formula; symmetry; theory; density [g/cm3]; energy relative to competing phases [meV atom⁻¹]; cohesion energy [eV per atom]; DOS at E_F [per eV per atom]
KVOBr2; P4/mmm; r2SCAN+rVV10; 4.12; 204; 4.14; 0.32